Simulation summary

bixbyite yttrium(III) oxide, Ge_Y-O_i complex | hybrid DFT (HSE06) | (+/2+) charge transition level above the VBM 0.68 eV | (+/2+) charge transition level below the CBM 4.98 eV
Ca3Si8P14 (P21/c), P vacancy, site 4e at 0.16 0.55 0.87 | hybrid DFT (HSE06) (remark: further charges may be stable) | (0/+) charge transition level above the VBM 0.75 eV | (0/+) charge transition level below the CBM 0.78 eV | (-/0) charge transition level above the VBM 1.30 eV | (-/0) charge transition level below the CBM 0.23 eV
K3Al2As3 (P21/m, No. 11), Si_Al defect | DD-RSH-CAM | (0/+) charge transition level above the VBM 1.84 eV | (0/+) charge transition level below the CBM 0.64 eV | (-/0) charge transition level above the VBM 1.97 eV | (-/0) charge transition level below the CBM 0.51 eV
SrCa4P8 (C2/m, No. 12), Se_P defect, 8j, frac. coords. 0.22 0.35 0.73 | hybrid DFT (HSE06) | (0/+) charge transition level above the VBM 1.38 eV | (0/+) charge transition level below the CBM 0.49 eV | (-/0) charge transition level above the VBM 1.43 eV | (-/0) charge transition level below the CBM 0.44 eV